Calculated properties

With HSE06, we obtain for the Rh(Si) defect in 4H-SiC [P6_3mc] (4H polytype, charge 0, spin 1/2, on the hexagonal site of Si, about Cs symmetry, nucleus: C with 4 Si at 1.88 to 1.89 Å, 4.76 Å from the atom with the most spin) an A(¹³C) principal value (smallest in magnitude) of 13.1 MHz, a principal ¹³C hyperfine coupling constant of intermediate magnitude of 13.1 MHz, a largest-magnitude principal value of the ¹³C hyperfine tensor of 18.7 MHz and a part of the ¹³C hyperfine constant a_iso due to core-electron spin polarization of -1.74 MHz.